DFT results

Crystal; Case; Method; Closest bonding distance of adsorbate W to surface Al [angstrom]; Closest bonding distance of adsorbate N to surface Al [angstrom]; Maximum change in W–N bond length upon adsorption [angstrom]; Maximum change in C–N bond length upon adsorption [angstrom]
W(NtBu)2(NMe2)2 adsorbed on bare Al(111); not dissociated, surface concentration 0.69E14 cm-2; r²SCAN+rVV10; 3.16; 2.03; 0.239; 0.030